Simulation summary

TiNiPdPt (space group I-4m2) by r2SCAN meta-GGA -> average Bader volume per Ti atom 9.1 Å^3, average Bader volume per Ni atom 11.9 Å^3, average Bader volume per Pd atom 15.9 Å^3, average Bader volume per Pt atom 18.6 Å^3
barium plutonate (BaPuO₃) (space group Pnma, no. 62) by r2SCAN+U -> average Bader volume per Ba atom 24.0 Å^3, average Bader volume per Pu atom 15.9 Å^3, average Bader volume per O atom 14.9 Å^3